Formula; Functional; Remark; Result
bcc Li(100) on orthorhombic SrNbO3(010); r²SCAN+rVV10; -; "work of interfacial separation 1.27 J/m²; minimum atom–atom distance between film and substrate 1.92 Å; work function of the film minus that of the substrate 0.843 eV"
P42/nmc ZrO2(101) on P-3m1 SrZn2P2(0001); r²SCAN+rVV10; -; "work of interfacial separation 0.751 J/m²; minimum atom–atom distance between film and substrate 2.06 Å; interfacial dipole energy -0.502 eV"
P-3m1 TiTe2(0001) on P21/c MoO2(10-1); r²SCAN+rVV10; -; "work of interfacial separation 0.311 J/m²; minimum atom–atom distance between film and substrate 3.09 Å; work function of the film minus that of the substrate 0.154 eV"
bcc W(111) on trigonal Ti2O(0001); r²SCAN+rVV10; -; "work of interfacial separation 4.99 J/m²; minimum atom–atom distance between film and substrate 2.40 Å; work function of the film minus that of the substrate -0.467 eV"
P4/nmm Ta2Se(001) on F-43m CdTe(100); r²SCAN+rVV10; this method failed a lab check: work of separation; work of interfacial separation 0.387 J/m²
pyrochlore La2Zr2O7(110) on rock-salt LiI(100), lattice match 2; r²SCAN+rVV10; -; "work of interfacial separation 0.447 J/m²; minimum atom–atom distance between film and substrate 1.78 Å; interfacial dipole energy -0.560 eV"
Pm-3m BaSnO3(110) on P2/c ZnWO4(110); r²SCAN+rVV10; -; "work of interfacial separation 1.55 J/m²; minimum atom–atom distance between film and substrate 1.81 Å; interfacial dipole energy -0.689 eV"
tetragonal CuAl2(101) on B27-TiB(101), lattice match 4; r²SCAN+rVV10; -; "work of interfacial separation 3.77 J/m²; minimum atom–atom distance between film and substrate 2.16 Å; work function of the film minus that of the substrate 1.40 eV"
R-3m Sr2NI(10-14) on F-43m InAs(110); r²SCAN+rVV10; -; "work of interfacial separation 0.591 J/m²; minimum atom–atom distance between film and substrate 2.19 Å; interfacial dipole energy -1.22 eV"
tetragonal SrTiN2(001) on TiO2(112) [I41/amd]; r²SCAN+rVV10; -; "work of interfacial separation 0.948 J/m²; minimum atom–atom distance between film and substrate 2.49 Å; interfacial dipole energy -2.46 eV"
CrB-type NiB(111) on hexagonal La(0001); r²SCAN+rVV10; -; "work of interfacial separation 3.10 J/m²; minimum atom–atom distance between film and substrate 2.74 Å; work function of the film minus that of the substrate 1.94 eV"
orthorhombic Cs2P3(001) on cubic RbAu(110); r²SCAN+rVV10; -; "work of interfacial separation 0.230 J/m²; minimum atom–atom distance between film and substrate 3.44 Å; interfacial dipole energy -1.16 eV"